Computed values

Crystal, System, Theory, Remark, Standard Gibbs energy change at 25 °C [kJ/mol]
"aqueous conversion of [Ni(NH2OH)(OH)(H2O)4]⁺ (octahedral, triplet, ligand bound by 1 amine N, protonated at O on N) to [Ni(NH2OH)(OH)(H2O)4]⁺ (octahedral, triplet, ligand bound by 1 O on N, protonated at amine N)", "ligand, in any protonation state: hydroxylamine", PBE0-D3(BJ)/SMD//B3LYP-D4 with no outer waters, not checked against measurements, 22.0
"aqueous conversion of [Pb(C3H4N2)2(H2O)2]²⁺ (distorted seesaw, singlet, ligand bound by 2 ring N, protonated at ring N ×2) to [Pb(C3H4N2)2(H2O)]²⁺ (trigonal pyramidal, singlet, ligand bound by 2 ring N, protonated at ring N ×2)", "balanced by liquid water; ligand, in any protonation state: imidazole", ωB97M-V/SMD//B3LYP-D4 with no outer waters, not checked against measurements, -2.0
"aqueous conversion of [VF4(OH)(H2O)]⁻ (octahedral, doublet) to [VF4(OH)]⁻ (trigonal bipyramidal, doublet)", atom balance closed with H2O(liq), ωB97M-V/SMD//B3LYP-D4 with no outer waters, not checked against measurements, 2.1
"the aqueous conversion of [La(C3H2O4)2(H2O)7]⁻ (tricapped trigonal prismatic, singlet, ligand bound by 2 carboxyl O) to [La(C3H2O4)2(H2O)6]⁻ (tricapped trigonal prismatic, singlet, ligand bound by 3 carboxyl O)", "balanced by liquid water; ligand, in any protonation state: malonate", PBE0-D3(BJ)/SMD//B3LYP-D4 with no outer waters, not checked against measurements, 0.4
"the aqueous conversion of [Cr(C2H7NO)(C2H8NO)(OH)(H2O)2]³⁺ (octahedral, quartet, ligand bound by 2 alcohol OH and 1 amine N, protonated at amine N and coordinated alcohol O ×2) to [Cr(C2H7NO)2(H2O)4]³⁺ (octahedral, quartet, ligand bound by 2 amine N, protonated at alcohol O ×2)", "balanced by liquid water; ligand, in any protonation state: ethanolamine", PBE0-D3(BJ)/SMD//B3LYP-D4 with no outer waters, not checked against measurements, 23.3
"aqueous conversion of [RuO(C3H2O4)(H2O)3] (octahedral, triplet, ligand bound by 2 carboxyl O) to [Ru(C3H2O4)(OH)2(H2O)] (trigonal bipyramidal, singlet, ligand bound by 2 carboxyl O)", "balanced by liquid water; ligand, in any protonation state: malonate", r2SCAN-D4/SMD//B3LYP-D4 with no outer waters, not checked against measurements, 26.5
"the aqueous conversion of [Ce(H2NSO3)(H2O)8]²⁺ (tricapped trigonal prismatic, doublet, ligand bound by 1 sulfuryl O) to [Ce(H2NSO3)(H2O)7]²⁺ (dodecahedral, doublet, ligand bound by 1 sulfuryl O)", "balanced by liquid water; ligand, in any protonation state: sulfamate", ωB97M-V/SMD//B3LYP-D4 with no outer waters, not checked against measurements, 1.1
"aqueous conversion of [PbBr(H2O)4]⁺ (roughly square pyramidal, singlet) to [PbBr(H2O)2]⁺ (trigonal pyramidal, singlet)", atom balance closed with H2O(liq), LC-ωPBE-D3(BJ)/SMD//B3LYP-D4 with no outer waters, not checked against measurements, -11.2
"aqueous conversion of [Al(C2H4NO2)3] (octahedral, singlet, ligand bound by 3 amine N and 3 carboxyl O) to [Al(C2H4NO2)2(C2H5NO2)(OH)] (octahedral, singlet, ligand bound by 2 amine N and 3 carboxyl O, protonated at amine N)", "balanced by liquid water; ligand, in any protonation state: glycinate", PBE0-D3(BJ)/SMD//B3LYP-D4 with no outer waters, not checked against measurements, 26.6
"aqueous conversion of [Mo(C2H5O7P2)(OH)(H2O)3]⁻ (octahedral, quartet, ligand bound by 2 phosphoryl O, protonated at alcohol O and phosphoryl O) to [Mo(C2H4O7P2)(H2O)4]⁻ (octahedral, quartet, ligand bound by 2 phosphoryl O, protonated at alcohol O)", "balanced by liquid water; ligand, in any protonation state: 1-hydroxyethane-1,1-diphosphonate", PBE0-D3(BJ)/SMD//B3LYP-D4 with no outer waters, not checked against measurements, 5.3
"aqueous conversion of [Ca(C6H4O2)(OH)(H2O)5]⁻ (distorted dodecahedral, singlet, ligand bound by 2 phenolic O) to [Ca(C6H4O2)(OH)(H2O)4]⁻ (capped trigonal prismatic, singlet, ligand bound by 2 phenolic O)", "balanced by liquid water; ligand, in any protonation state: catecholate", LC-ωPBE-D3(BJ)/SMD//B3LYP-D4 with no outer waters, not checked against measurements, -1.7
"aqueous conversion of [Sn(C2H9N2)(OH)(H2O)3]²⁺ (roughly square pyramidal, singlet, ligand bound by 1 amine N, protonated at amine N) to [Sn(C2H8N2)(H2O)2]²⁺ (seesaw, singlet, ligand bound by 2 amine N)", "balanced by liquid water; ligand, in any protonation state: ethylenediamine", PBE0-D3(BJ)/SMD//B3LYP-D4 with no outer waters, not checked against measurements, -20.3
"aqueous conversion of [Ce(C3H2O4)3(H2O)2]³⁻ (distorted square antiprismatic, doublet, ligand bound by 6 carboxyl O) to [Ce(C3H2O4)3(H2O)]³⁻ (capped trigonal prismatic, doublet, ligand bound by 6 carboxyl O)", "balanced by liquid water; ligand, in any protonation state: malonate", ωB97M-V/SMD//B3LYP-D4 with no outer waters, not checked against measurements, 1.2
"aqueous conversion of [Sb(C3H2O4)(OH)4]⁻ (octahedral, singlet, ligand bound by 2 carboxyl O) to [Sb(C3H3O4)(OH)5]⁻ (octahedral, singlet, ligand bound by 1 carboxyl O, protonated at carboxyl O)", "balanced by liquid water; ligand, in any protonation state: malonate", PBE0-D3(BJ)/SMD//B3LYP-D4 with no outer waters, not checked against measurements, 15.1
"aqueous conversion of [Sr(C4H4O6)(OH)(H2O)5]⁻ (distorted pentagonal bipyramidal, singlet, ligand bound by 1 carboxyl O, protonated at alcohol O ×2) to [Sr(C4H4O6)(OH)(H2O)3]⁻ (capped trigonal prismatic, singlet, ligand bound by 2 alcohol OH and 1 carboxyl O, protonated at coordinated alcohol O ×2)", "balanced by liquid water; ligand, in any protonation state: L-tartrate", ωB97M-V/SMD//B3LYP-D4 with no outer waters, not checked against measurements, -2.9
conversion of singlet octahedral [InBr2(H2O)4]⁺ to singlet trigonal bipyramidal [InBr2(H2O)3]⁺ in aqueous solution, atom balance closed with H2O(liq), LC-ωPBE-D3(BJ)/SMD//B3LYP-D4 with no outer waters, not checked against measurements, 14.2
"aqueous conversion of [Cu(C6H8N3O2)(H2O)4]⁺ (octahedral, doublet, ligand bound by 1 amine N and 1 ring N, protonated at ring N) to [Cu(C6H8N3O2)(H2O)2]⁺ (square pyramidal, doublet, ligand bound by 1 amine N, 1 carboxyl O and 1 ring N, protonated at ring N)", "balanced by liquid water; ligand, in any protonation state: L-histidinate", ωB97M-V/SMD//B3LYP-D4 with no outer waters, not checked against measurements, -8.8
"aqueous conversion of [TiO(C6H5O3)(OH)3]²⁻ (distorted octahedral, singlet, ligand bound by 1 carbonyl O and 1 phenolic O) to [TiO(C6H5O3)(OH)3]²⁻ (trigonal bipyramidal, singlet, ligand bound by 1 phenolic O)", "ligand, in any protonation state: maltolate", PBE0-D3(BJ)/SMD//B3LYP-D4 with no outer waters, not checked against measurements, 10.2
"aqueous conversion of [Ti(C2H3O2)2(OH)3]⁻ (distorted octahedral, singlet, ligand bound by 3 carboxyl O) to [TiO(C2H3O2)2(OH)]⁻ (octahedral, singlet, ligand bound by 4 carboxyl O)", "balanced by liquid water; ligand, in any protonation state: acetate", ωB97M-V/SMD//B3LYP-D4 with no outer waters, not checked against measurements, -4.6
"aqueous conversion of [Zn(H2PO4)3(H2O)3]⁻ (octahedral, singlet, ligand bound by 2 phosphoryl O and 1 phosphoryl OH, protonated at coordinated phosphoryl O and phosphoryl O ×5) to [Zn(H2PO4)3(H2O)]⁻ (tetrahedral, singlet, ligand bound by 3 phosphoryl O, protonated at phosphoryl O ×6)", "balanced by liquid water; ligand, in any protonation state: phosphate", ωB97M-V/SMD//B3LYP-D4 with 12 explicit outer waters and a learned potential's vibrations, not checked against measurements; unsure by about 10 kJ/mol, 12.0
"aqueous conversion of [Zr(C2H5O2)(OH)(H2O)5]²⁺ (distorted capped octahedral, singlet, ligand bound by 1 alcohol O, protonated at alcohol O) to [Zr(C2H5O2)(OH)(H2O)6]²⁺ (dodecahedral, singlet, ligand bound by 1 alcohol O, protonated at alcohol O)", "balanced by liquid water; ligand, in any protonation state: ethylene glycol", ωB97M-V/SMD//B3LYP-D4 with no outer waters, not checked against measurements, 8.4
"aqueous conversion of [La(SO4)(H2O)8]⁺ (capped square antiprismatic, singlet, ligand bound by 1 sulfuryl O) to [La(SO4)(H2O)7]⁺ (capped square antiprismatic, singlet, ligand bound by 2 sulfuryl O)", "balanced by liquid water; ligand, in any protonation state: sulfate", LC-ωPBE-D3(BJ)/SMD//B3LYP-D4 with no outer waters, not checked against measurements, -18.2
"aqueous conversion of [Cu(HO2)(H2O2)(O2)(H2O)] (square planar, triplet, ligand bound by 2 O and 1 OH, protonated at O ×2 and coordinated O) to [Cu(HO2)(H2O2)(O2)(H2O)] (square pyramidal, triplet, ligand bound by 3 O and 1 OH, protonated at O ×2 and coordinated O)", "ligand, in any protonation state: peroxide", LC-ωPBE-D3(BJ)/SMD//B3LYP-D4 with no outer waters, "not checked against measurements; a ligand is largely a radical, so the oxidation state is only formal", -13.1
"aqueous conversion of [Co(C2H5O7P2)(H2O)3] (octahedral, quintet, ligand bound by 1 alcohol O and 2 phosphoryl O, protonated at phosphoryl O ×2) to [Co(C2H5O7P2)(H2O)3] (octahedral, singlet, ligand bound by 1 alcohol O and 2 phosphoryl O, protonated at phosphoryl O ×2)", "ligand, in any protonation state: 1-hydroxyethane-1,1-diphosphonate", LC-ωPBE-D3(BJ)/SMD//B3LYP-D4 with no outer waters, "not checked against measurements; a ligand is largely a radical, so the oxidation state is only formal", 4.1